First-principles data

At the r2SCAN level, Mn2La2Ge2N in C2/m, No. 12 shows an occupation n_5d per La atom of 2.0, a La 5d-band center vs. EF (occupied states) of -2.67 eV, an occupation n_4f per La atom of 0.2, a La 4f-band center vs. EF (occupied states) of -1.88 eV, an occupation n_3d per Mn atom of 5.5 and a Mn 3d-band center vs. EF (occupied states) of -3.01 eV. According to r2SCAN, Ga2Ni in Fm-3m, No. 225 has an unscreened intraband plasma energy of 8.56 eV, a lowest plasmon energy ħω_pl of 14.79 eV, a localised surface plasmon Q factor (−ε1/ε2) for 633 nm light of 0.64, a total solar absorptance of an opaque surface of 27 %, a visible light transmission (VLT) through a 10 nm film of 38 % and a mean imaginary part of the interband dielectric function from 800 to 2500 nm of 14. At the r2SCAN level, LaMg2Ge2 in P4/mmm shows a La-5d N(EF) per eV per La atom of 0.53, a La-4f N(EF) per eV per La atom of 0.11, a Ge-4s N(EF) per eV per Ge atom of 0.034 and a Ge-4p N(EF) per eV per Ge atom of 0.30. According to r2SCAN, Ti2Ce3N6 in I4/mmm, No. 139 has an electron density-of-states effective mass of 9.8 m_e, a conduction band effective density of states Nc at 300 K of 7.7e+20 per cm³, a gap to the next-higher conduction band in the same spin channel of 0.00 eV, a hole eff. mass of 20 m_e, a density of states effective mass of holes of 20 m_e and an effective density of states in the valence band at 300 K of 2.3e+21 per cm³.